First-principles data

Calculations on gaseous SeO2Cl (name: chlorodioxoselenium) with ωB97M-V//ωB97X-D3(BJ) yield a change in the anion's energy on relaxing from the neutral's geometry of -0.55 eV.
Calculations on gaseous Ni(dmap) (name: (1-dimethylamino-2-propoxo)nickel) with ωB97M-V//ωB97X-D3(BJ) (remark: a ground state's spin is unsure) yield a change in the anion's energy on relaxing from the neutral's geometry of -0.14 eV.
With ωB97M-V//ωB97X-D3(BJ), we obtain for gaseous SnCl3(OtBu) (name: (tert-butoxo)trichlorotin) a change in the anion's energy on relaxing from the neutral's geometry of -1.30 eV.
Calculations on gaseous In(allyl)Me (name: (allyl)(methyl)indium) with ωB97M-V//ωB97X-D3(BJ) (remark: a structure keeps a stray imaginary mode) yield a change in the anion's energy on relaxing from the neutral's geometry of -0.41 eV.
With ωB97M-V//ωB97X-D3(BJ), we obtain for gaseous ZrFCl2 (name: dichlorofluorozirconium) (remark: a ground state's spin is unsure) a change in the anion's energy on relaxing from the neutral's geometry of -0.08 eV.
With ωB97M-V//ωB97X-D3(BJ), we obtain for gaseous Ta(NEtMe) (name: (ethylmethylamido)tantalum) a change in the anion's energy on relaxing from the neutral's geometry of -0.05 eV.
Calculations on gaseous RhH2Cl (name: chlorodihydridorhodium) with ωB97M-V//ωB97X-D3(BJ) (remark: a species has a lower, rearranged form) yield a change in the anion's energy on relaxing from the neutral's geometry of -1.05 eV.
Calculations on gaseous MnI(CO) (name: carbonyliodomanganese) with ωB97M-V//ωB97X-D3(BJ) (remark: spin-contaminated; not a one-electron transition, so may not be a spectrum's first strong band) yield a change in the anion's energy on relaxing from the neutral's geometry of 0.01 eV.
Calculations on gaseous Rh(PH3) (name: (phosphine)rhodium) with ωB97M-V//ωB97X-D3(BJ) (remark: a ground state's spin is unsure; more diffuse functions might bind the anion more) yield a change in the anion's energy on relaxing from the neutral's geometry of -0.03 eV.
Calculations on gaseous IrF3(OH) (name: trifluoro(hydroxo)iridium) with ωB97M-V//ωB97X-D3(BJ) yield a change in the anion's energy on relaxing from the neutral's geometry of -0.32 eV.
With ωB97M-V//ωB97X-D3(BJ), we obtain for gaseous YCp3 (name: tris(cyclopentadienyl)yttrium) (remark: more diffuse functions might bind the anion more) a change in the anion's energy on relaxing from the neutral's geometry of -0.10 eV.
Calculations on gaseous TiBr2 (name: titanium dibromide) with ωB97M-V//ωB97X-D3(BJ) (remark: a ground state's spin is unsure) yield a change in the anion's energy on relaxing from the neutral's geometry of 0.05 eV.
Calculations on gaseous CF3O (name: trifluoromethoxy radical) with ωB97M-V//ωB97X-D3(BJ) yield a change in the anion's energy on relaxing from the neutral's geometry of -0.94 eV.
Calculations on gaseous NI2 (name: nitrogen diiodide) with ωB97M-V//ωB97X-D3(BJ) yield a change in the anion's energy on relaxing from the neutral's geometry (the anion is in loosely held pieces) of -0.29 eV.
With ωB97M-V//ωB97X-D3(BJ), we obtain for gaseous TaCl3(OtBu) (name: (tert-butoxo)trichlorotantalum) (remark: spin-contaminated) a change in the anion's energy on relaxing from the neutral's geometry of -0.72 eV.
Calculations on gaseous Mo(CO)2(N2) (name: dicarbonyl(dinitrogen)molybdenum) with ωB97M-V//ωB97X-D3(BJ) yield a change in the anion's energy on relaxing from the neutral's geometry of -0.03 eV.